DFT results

the gas-phase reaction SiBr3Cl → SiBr2Cl + Br was studied in optB88-vdW//PBE0-D3(BJ), where its reaction enthalpy at 298 K equals 346.7 kJ mol⁻¹.
Within ωB97M(2)//PBE0-D3(BJ), the gas-phase reaction SiH3(NMe2) + HF → SiH3F + HNMe2 (remark: not checked against measurements) is found to have a reaction enthalpy at 298 K of -75.9 kJ mol⁻¹.
Within PBE0-D3(BJ), the gas-phase reaction ZnH(NHtBu) → ZnH(NH2) + Me2C=CH2 (remark: not checked against measurements) is found to have a reaction enthalpy at 298 K of 66.8 kJ mol⁻¹ and a reaction entropy at 298 K and 1 bar of 172 J/(mol K).
Within r2SCAN-D4//ωB97X-D3(BJ), the gas-phase reaction MoH2Cp2 + SiF(OSiH3)3 → MoHCp2F + SiH(OSiH3)3 (second reactant: a molecular model of a fluoride; surface modeled: silica) (remark: not checked against measurements) is found to have an enthalpy of reaction at 298 K of 132.1 kJ mol⁻¹.
the gas-phase reaction Al(C2H5)2I → Al(C2H5)(CH2)I + CH3 was studied in ωB97M-V//PBE0-D3(BJ) (remark: not checked against measurements), where its reaction enthalpy at 298 K equals 348.0 kJ mol⁻¹.
the gas-phase reaction SiMe3(NMe2) + H2O → SiMe3(OH) + HNMe2 was studied in ωB97M(2)//PBE0-D3(BJ) (remark: not checked against measurements), where its reaction enthalpy at 298 K equals -44.4 kJ mol⁻¹.
Within r2SCAN-D4//ωB97X-D3(BJ), the bimolecular gas-phase exchange TiF4 + SiH2I2 → TiF3I + SiH2FI (remark: not checked against measurements) is found to have an enthalpy of reaction at 298 K of -15.6 kJ mol⁻¹.
Within PBE0-D3(BJ), the gas-phase reaction SnH3(NCO) → SnH2 + HNCO (remark: not checked against measurements) is found to have a reaction enthalpy at 298 K of 121.2 kJ mol⁻¹ and a reaction entropy at 298 K and 1 bar of 138 J/(mol K).